Computed values

According to r2SCAN, Co7Ge (Cmce) has an incompressibility of 193 GPa. At the r2SCAN+U level, Ni$_3$HgO$_4$ (Pmmm, no. 47) shows a formation energy of -0.86 eV/atom. According to HSE06, CoSrO$_2$F (P2$_1$/m, no. 11) has a mean atomic volume of 14.6 Å³/atom. At the r2SCAN level, Ga$_3$Fe (P2/c, no. 13) shows a modulus of elasticity in shear of 19 GPa and an E of 52 GPa.